{"formula": "polar orthorhombic (Pca21) HfO2 with S on 1.56% of the anion sites", "case": "stress-free, Hf32O63S cell, lowest unconstrained path found for polarization reversal in 32 formula units", "xc": "DFT (r2SCAN)", "remark": "not checked against measurements", "switching barrier [meV per formula unit]": 48.4}
{"formula": "wurtzite GaN with Be on 8.33% of the cation sites and Sn on 8.33% of the cation sites", "case": "stress-free, one quasi-random Ga40Be4Sn4N48 cell, uniform polarization reversal through the layered hexagonal structure", "xc": "DFT (LDA)", "remark": "not checked against measurements", "switching barrier [meV per formula unit]": 426.2, "energy of the reversed state relative to the start, with the dopants left in place [meV per formula unit]": 0.0, "spontaneous polarization (half the charge switched along c) [μC/cm²]": 136.1}
{"formula": "wurtzite AlN with Be on 8.33% of the cation sites and Sn on 8.33% of the cation sites", "case": "stress-free, one quasi-random Al40Be4Sn4N48 cell, uniform polarization reversal through the layered hexagonal structure", "xc": "HSE06 on r2SCAN+rVV10 geometries", "remark": "not checked against measurements", "switching barrier [meV per formula unit]": 252.2}
{"formula": "polar orthorhombic (Pca21) HfO2 with Ce on 12.5% of the cation sites", "case": "film orientation (001), biaxial strain +2%, one Hf28Ce4O64 SQS, switching path: uniform, polar ↔ spacer layer swap", "xc": "r2SCAN+rVV10", "remark": "not checked against measurements; the path passes a structure below both polar states", "switching barrier [meV per formula unit]": 18.9}
{"formula": "Pca2₁ Hf0.5Zr0.5O2 with 3.12% Be on cation sites, compensated by vacancies on 1.56% of O sites", "case": "film orientation (111), biaxial strain -2%, one Zr16Hf15BeO63 SQS, switching path: uniform, polar ↔ spacer layer swap", "xc": "DFT-PBEsol", "remark": "not checked against measurements", "switching barrier [meV per formula unit]": 37.0, "energy of the reversed state relative to the start, with the dopants left in place [meV per formula unit]": 15.8, "spontaneous polarization (half the charge switched along c) [μC/cm²]": 52.1}
{"formula": "lithium- and hafnium-codoped wurtzite GaN, with 12.5% and 25% of cation sites occupied, respectively", "case": "stress-free, one Ga30Hf12Li6N48 SQS, homogeneous ferroelectric reversal along the path through the layered-hexagonal nonpolar reference", "xc": "DFT-PBEsol", "remark": "not checked against measurements", "switching barrier [meV per formula unit]": 132.1, "energy of the reversed state relative to the start, with the dopants left in place [meV per formula unit]": -2.6, "spontaneous polarization (half the charge switched along c) [μC/cm²]": 110.4}
{"formula": "Se-for-anion substituted Pca21 Hf0.5Zr0.5O2, 3.12% of the anion sites", "case": "stress-free, single Hf16Zr16O62Se2 special quasirandom structure, collective polarization reversal through the nonpolar tetragonal intermediate", "xc": "DFT (r2SCAN)", "remark": "not checked against measurements; the tetragonal structure is distorted", "switching barrier [meV per formula unit]": 85.6, "energy of the reversed state relative to the start, with the dopants left in place [meV per formula unit]": 5.4, "spontaneous polarization (half the charge switched along c) [μC/cm²]": 59.7}
{"formula": "HfO2 (polar orthorhombic, No. 29) doped with La on 6.25% of cation sites and H on 3.12% of anion sites", "case": "zero stress, one Hf30La2O62H2 SQS supercell, coherent switching, oxygen moving across the cation planes, Pbcm pathway", "xc": "r2SCAN+rVV10", "remark": "not checked against measurements", "switching barrier [meV per formula unit]": 156.3, "energy of the reversed state relative to the start, with the dopants left in place [meV per formula unit]": -0.1, "spontaneous polarization (half the charge switched along c) [μC/cm²]": 66.4}
{"formula": "P-doped wurtzite GaN (4.17% anion substitution)", "case": "stress: 0, cell: Ga48P2N46, polarization switching: homogeneous, path: via layered hexagonal", "xc": "HSE06 on r2SCAN+rVV10 geometries", "remark": "not checked against measurements", "switching barrier [meV per formula unit]": 509.4}
{"formula": "Ge,Ti-codoped polar orthorhombic Hf0.5Zr0.5O2 (Pca2₁) with 3.12% Ge and 3.12% Ti on the cation sites", "case": "stress-free, single Hf15Zr15GeTiO64 special quasirandom structure, collective polarization reversal through the nonpolar tetragonal intermediate", "xc": "HSE06 on r2SCAN+rVV10 geometries", "remark": "not checked against measurements", "switching barrier [meV per formula unit]": 34.8}
{"formula": "w-BeO:Zn with Zn at 8.33% of cation sites", "case": "stress-free, one Be44Zn4O48 SQS, homogeneous ferroelectric reversal along the path through the layered-hexagonal nonpolar reference", "xc": "r2SCAN+rVV10", "remark": "not checked against measurements", "switching barrier [meV per formula unit]": 275.2, "energy of the reversed state relative to the start, with the dopants left in place [meV per formula unit]": 0.1}
{"formula": "Pca2₁ ZrO2 with 6.25% Sr on cation sites, compensated by vacancies on 3.12% of O sites", "case": "(001) thin film, -2% epitaxial strain, one Zr30Sr2O62 SQS supercell, lowest unconstrained path found for ferroelectric switching of 32 f.u.", "xc": "DFT (r2SCAN)", "remark": "not checked against measurements; the path passes a structure below both polar states", "switching barrier [meV per formula unit]": 11.3}
{"formula": "Pca2₁ Hf0.75Zr0.25O2 with 12.5% Ga on cation sites, compensated by vacancies on 3.12% of O sites", "case": "zero stress, one Hf21Zr7Ga4O62 SQS supercell, coherent switching, oxygen moving across the cation planes, Pbcm pathway", "xc": "DFT (r2SCAN)", "remark": "not checked against measurements; includes an atom's hop to another site", "switching barrier [meV per formula unit]": 164.9, "energy of the reversed state relative to the start, with the dopants left in place [meV per formula unit]": 18.5, "spontaneous polarization (half the charge switched along c) [μC/cm²]": 77.6}
{"formula": "wurtzite AlN with Ca on 8.33% of the cation sites and Zr on 8.33% of the cation sites", "case": "(0001) film at 0% biaxial strain, one quasi-random Al40Ca4Zr4N48 cell, uniform polarization reversal through the layered hexagonal structure", "xc": "DFT (LDA)", "remark": "not checked against measurements", "switching barrier [meV per formula unit]": 323.2, "energy of the reversed state relative to the start, with the dopants left in place [meV per formula unit]": 14.3, "spontaneous polarization (half the charge switched along c) [μC/cm²]": 122.4}
{"formula": "w-ZnS:Ca with Ca at 16.7% of cation sites", "case": "cell relaxed to zero stress, single Zn40Ca8S48 SQS, lowest-energy polarization inversion path found with no imposed uniformity, 48 f.u.", "xc": "HSE06 on r2SCAN+rVV10 geometries", "remark": "not checked against measurements", "switching barrier [meV per formula unit]": 56.5}
{"formula": "wurtzite GaN with Mg on 8.33% of the cation sites and Hf on 8.33% of the cation sites", "case": "(0001) film at 0% biaxial strain, one quasi-random Ga40Mg4Hf4N48 cell, lowest unconstrained path found for polarization reversal in 48 formula units", "xc": "DFT (LDA)", "remark": "not checked against measurements", "switching barrier [meV per formula unit]": 103.7}
{"formula": "Pca2₁ HfO2 with 12.5% Cr on cation sites, compensated by vacancies on 3.12% of O sites", "case": "zero stress, one Hf28Cr4O62 SQS supercell, coherent switching, oxygen moving across the cation planes, Pbcm pathway", "xc": "HSE06 on r2SCAN+rVV10 geometries", "remark": "not checked against measurements; includes an atom's hop to another site", "switching barrier [meV per formula unit]": 183.5}
{"formula": "Hf0.5Zr0.5O2 (polar orthorhombic, No. 29) doped with Y on 3.12% of cation sites and F on 1.56% of anion sites", "case": "cell relaxed to zero stress, single Zr16Hf15YO63F SQS, lowest-energy polarization inversion path found with no imposed uniformity, 32 f.u.", "xc": "r2SCAN+rVV10", "remark": "not checked against measurements", "switching barrier [meV per formula unit]": 54.9}
{"formula": "La,Ta-codoped polar orthorhombic Hf0.5Zr0.5O2 (Pca2₁) with 6.25% La and 6.25% Ta on the cation sites", "case": "film orientation (001), biaxial strain +2%, one Hf14Zr14La2Ta2O64 SQS, switching path: uniform, polar ↔ spacer layer swap", "xc": "r2SCAN+rVV10", "remark": "not checked against measurements; the path passes a structure below both polar states", "switching barrier [meV per formula unit]": 11.3}
{"formula": "Mg,Ta-codoped polar orthorhombic ZrO2 (Pca2₁) with 6.25% Mg and 12.5% Ta on the cation sites", "case": "cell relaxed to zero stress, single Zr26Ta4Mg2O64 SQS, lowest-energy polarization inversion path found with no imposed uniformity, 32 f.u.", "xc": "DFT (LDA)", "remark": "not checked against measurements", "switching barrier [meV per formula unit]": 24.2}
{"formula": "Ba,W-codoped polar orthorhombic ZrO2 (Pca2₁) with 6.25% Ba and 6.25% W on the cation sites", "case": "zero stress, single Zr28Ba2W2O64 SQS cell, homogeneous polarization switching with polar and spacer layers interchanged", "xc": "HSE06 on r2SCAN+rVV10 geometries", "remark": "not checked against measurements", "switching barrier [meV per formula unit]": 11.9}
{"formula": "HfO2 (polar orthorhombic, No. 29) doped with Gd on 6.25% of cation sites and F on 3.12% of anion sites", "case": "stress-free, single Hf30Gd2O62F2 special quasirandom structure, collective polarization reversal through the nonpolar tetragonal intermediate", "xc": "DFT (LDA)", "remark": "not checked against measurements; the tetragonal structure is distorted", "switching barrier [meV per formula unit]": 68.0, "energy of the reversed state relative to the start, with the dopants left in place [meV per formula unit]": 5.3, "spontaneous polarization (half the charge switched along c) [μC/cm²]": 52.5}
{"formula": "w-Zn0.67Mg0.33O:Be with Be at 4.17% of cation sites", "case": "cell relaxed to zero stress, single Zn30Mg16Be2O48 SQS, lowest-energy polarization inversion path found with no imposed uniformity, 48 f.u.", "xc": "HSE06 on r2SCAN+rVV10 geometries", "remark": "not checked against measurements", "switching barrier [meV per formula unit]": 47.1}
{"formula": "lithium- and tantalum-codoped wurtzite AlN, with 4.17% and 4.17% of cation sites occupied, respectively", "case": "stress-free, one Al44Li2Ta2N48 SQS, homogeneous ferroelectric reversal along the path through the layered-hexagonal nonpolar reference", "xc": "r2SCAN+rVV10", "remark": "not checked against measurements", "switching barrier [meV per formula unit]": 159.1, "energy of the reversed state relative to the start, with the dopants left in place [meV per formula unit]": 4.6, "spontaneous polarization (half the charge switched along c) [μC/cm²]": 130.8}
{"formula": "wurtzite GaN with Zn on 16.7% of the cation sites and Si on 16.7% of the cation sites", "case": "(0001) film at +2% biaxial strain, one quasi-random Ga32Zn8Si8N48 cell, lowest unconstrained path found for polarization reversal in 48 formula units", "xc": "HSE06 on r2SCAN+rVV10 geometries", "remark": "not checked against measurements", "switching barrier [meV per formula unit]": 92.4}
{"formula": "polar orthorhombic (Pca21) ZrO2 with Ce on 12.5% of the cation sites", "case": "(111) film, 0% biaxial strain, Zr28Ce4O64 SQS cell, homogeneous polarization switching via Pbcm with O crossing the cation planes", "xc": "HSE06 on r2SCAN+rVV10 geometries", "remark": "not checked against measurements", "switching barrier [meV per formula unit]": 164.4}
{"formula": "Pca2₁ Hf0.5Zr0.5O2 with 3.12% Ba on cation sites, compensated by vacancies on 1.56% of O sites", "case": "(111) thin film, -1% epitaxial strain, one Zr16Hf15BaO63 SQS supercell, lowest unconstrained path found for ferroelectric switching of 32 f.u.", "xc": "DFT (LDA)", "remark": "not checked against measurements", "switching barrier [meV per formula unit]": 38.5}
{"formula": "Pca2₁ HfO2 with 6.25% Gd on cation sites, compensated by vacancies on 1.56% of O sites", "case": "Hf30Gd2O63 SQS (one configuration), (001) film strained biaxially by 0%, collective polarization reversal, o-t-o path", "xc": "DFT (LDA)", "remark": "not checked against measurements", "switching barrier [meV per formula unit]": 65.3, "energy of the reversed state relative to the start, with the dopants left in place [meV per formula unit]": 21.4, "spontaneous polarization (half the charge switched along c) [μC/cm²]": 51.5}
{"formula": "wurtzite GaN with Ca on 8.33% of the cation sites and Si on 8.33% of the cation sites", "case": "(0001) film at 0% biaxial strain, one quasi-random Ga40Ca4Si4N48 cell, lowest unconstrained path found for polarization reversal in 48 formula units", "xc": "DFT (r2SCAN)", "remark": "not checked against measurements", "switching barrier [meV per formula unit]": 94.8}
{"formula": "sodium- and gallium-codoped wurtzite ZnO, with 8.33% and 8.33% of cation sites occupied, respectively", "case": "stress-free, one Zn40Na4Ga4O48 SQS, homogeneous ferroelectric reversal along the path through the layered-hexagonal nonpolar reference", "xc": "r2SCAN+rVV10", "remark": "not checked against measurements", "switching barrier [meV per formula unit]": 69.6, "energy of the reversed state relative to the start, with the dopants left in place [meV per formula unit]": 3.9, "spontaneous polarization (half the charge switched along c) [μC/cm²]": 83.6}
{"formula": "wurtzite AlN with Ti on 8.33% of the cation sites and C on 8.33% of the anion sites", "case": "stress-free, one quasi-random Al44Ti4C4N44 cell, lowest unconstrained path found for polarization reversal in 48 formula units", "xc": "DFT (LDA)", "remark": "not checked against measurements", "switching barrier [meV per formula unit]": 84.6}
{"formula": "polar o-phase of ZrO2 (Pca2₁)", "case": "(011) film at 0% in-plane biaxial strain, single-domain switching, cross-plane oxygen motion through Pbcm", "xc": "DFT (LDA)", "remark": "not checked against measurements", "switching barrier [meV per formula unit]": 135.8, "spontaneous polarization (half the charge switched along c) [μC/cm²]": 66.1}